Calculated properties

| formula | theory | remark | D_0 [eV] |
|---|---|---|---|
| bond scission in a free Si(CF3)3 molecule to form Si(CF3)2 and CF3 | PBE0-D3(BJ)//ωB97X-D3(BJ) | not checked against measurements | 2.38 |